[DFT-HSE06] Sn3SbTe2 in Pnma, no. 62: calculated bandgap = 0.00 eV
[DFT-r2SCAN] TlGa15Mo8O48 in Fmm2, no. 42, (111) surface: specific surface energy = 0.58 J m⁻²
[the study of doping limits (r2SCAN, against HSE06's band edges)] AgMg2GaS4 in Pmn21, no. 31: p-type doping limit relative to the valence band maximum = 0.91 eV, n-type doping limit (E_CBM − E_F) = 0.901 eV
[DFT-r2SCAN] WMn2Ni9 in P4/mmm, no. 123: cell volume per atom = 11.4 Å³ per atom